{"compound": "B3N2P", "space_group": "#44", "method": "MACE-MPA-0 (machine-learned potential)", "bulk modulus [GPa]": 200}
{"compound": "MnTeF", "space_group": "#156", "method": "rVV10", "remark": "not the ground state", "bulk modulus [GPa]": 35}
{"compound": "Ni3Co", "space_group": "#221", "system": "in the unit cell of Ni3Sn", "method": "PBEsol+DMFT", "largest lasting moment of a d shell in the paramagnet [μB]": 1.733, "largest instantaneous moment of a d shell [μB]": 1.925}
{"compound": "ordered Hg0.2Zn0.8Te", "space_group": "#160", "method": "HSE06", "remark": "without LO-TO splitting", "highest zone-center phonon frequency [cm-1]": 195}
{"compound": "TaCu2Al", "space_group": "P4/mmm", "system": "on the lattice of TaCo2Al", "method": "PBEsol", "remark": "doubtful", "density of states within about 0.2 eV of the Fermi level [states/eV per atom]": 0.472}
{"compound": "Al2CS", "space_group": "#115", "system": "[001]–[110] shear strain: +2.25%", "method": "PET-OMat-S (machine-learned potential)", "energy relative to the unstrained cell [meV/atom]": 1.935, "shear stress [GPa]": 1.745}
{"compound": "Cd2ZnS3", "space_group": "#156", "method": "r2SCAN", "volume [Å³/atom]": 23.4}
{"compound": "LaPt2Zn3", "space_group": "P6/mmm", "method": "r2SCAN+D3(BJ)", "formation energy [eV/atom]": -0.76}
{"compound": "platinum (Pt)", "system": "uniaxial strain ∥ [111]: +1%", "method": "r2SCAN", "resistivity times mean free path, ρλ (in the basal plane) [10⁻¹⁶ Ω m²]": 3.484, "resistivity times mean free path, ρλ (along c) [10⁻¹⁶ Ω m²]": 3.749, "energy relative to the unstrained cell [meV/atom]": 0.705, "uniaxial stress, positive in tension [GPa]": 1.659}
{"compound": "CaSiSeO6", "space_group": "#149", "method": "SevenNet-0 (machine-learned potential)", "bulk modulus [GPa]": 123}
{"compound": "La6Zr3O2", "space_group": "I4/mmm", "method": "MACE-MPA-0 (machine-learned potential)", "formation energy [eV/atom]": -0.68}
{"compound": "ordered WSe0.75S0.25Te", "space_group": "#8", "method": "HSE06+D3(BJ)", "remark": "doubtful", "mean electron effective mass [m_e]": 0.46}
{"compound": "PtGaGe", "space_group": "#216", "method": "AM05", "volume [Å³/atom]": 17.5}
{"compound": "TaRu2Cu", "space_group": "I-4m2", "method": "MACE-MPA-0 (machine-learned potential)", "shear modulus (Hill average) [GPa]": 70.11, "Young's modulus (Hill average) [GPa]": 190.8, "elastic constant C11 [GPa]": 287.3, "elastic constant C12 [GPa]": 237.3, "elastic constant C13 [GPa]": 184.1, "elastic constant C33 [GPa]": 284.8}
{"compound": "Cu2HgTiS4", "space_group": "I-42m", "method": "HSE06", "calculated smallest direct gap [eV]": 1.468}
{"compound": "ordered In0.5Ga0.25Al0.25S", "space_group": "#82", "method": "evGW0@r2SCAN", "calculated smallest direct gap [eV]": 2.891}